Formula; System; Theory; Remark; Result
first intermediate of NH3-assisted hydrolysis of the Si-N bond of the SiCN cluster model Si(CH3)(NH2)2-NHSiH3 in aqueous solution; "3 further explicit waters, etchant at 1 mol/L, associative path; at this point: adduct"; B3LYP-D4/C-PCM; -; "distance between the central Si and the leaving N 1.764 Å; new Si–O bond length 1.887 Å; angle of the new bond relative to the bond to the leaving group 84 deg"
C-type scandium oxide; fluorine dopant on an oxygen site paired with an aluminum dopant on a scandium site, most stable geometry for each charge state; DD-r²SCAN; not checked against measurements; "lowest of the three principal elastic dipole components, charge +1, Fermi level pinned to the VBM (positive = lattice dilation) -11.2 eV; intermediate principal double-force moment of the defect (elastic dipole, positive = expansive), charge +1, Fermi level at the top of the valence band -7.5 eV; largest principal value of the elastic dipole tensor in charge state +1 with the Fermi level at the VBM (positive for lattice expansion) -6.0 eV"